Computed values

## Ca3OsN3 in P63/m
DFT-r2SCAN results
DOS at the Fermi level (SOC included): 0.34 per eV per atom
cohesive energy with SOC: 4.87 eV atom⁻¹

## Ca2Rh4CuSb3 in P-4m2, no. 115
DFT-r2SCAN results
DOS at the Fermi level (SOC included): 0.56 per eV per atom

## AcRuIrSi2 in I-4m2, no. 119
DFT-r2SCAN results
DOS at the Fermi level (SOC included): 0.43 per eV per atom

## Ba2W2N5 in C2/m
DFT-r2SCAN results
DOS at the Fermi level (SOC included): 0.12 per eV per atom

## FeNi6Pt in P4/mmm
DFT-r2SCAN results
DOS at the Fermi level (SOC included): 1.01 per eV per atom
cohesive energy with SOC: 4.73 eV atom⁻¹

## RhPt4B3 in Cc, no. 9
DFT-r2SCAN results
DOS at the Fermi level (SOC included): 0.31 per eV per atom
cohesive energy with SOC: 5.78 eV atom⁻¹

## Co2Sn5 in C2/c, no. 15
DFT-r2SCAN results
DOS at the Fermi level (SOC included): 0.51 per eV per atom

## Sr2Ag4Sn3Bi in P-4m2
DFT-r2SCAN results
DOS at the Fermi level (SOC included): 0.39 per eV per atom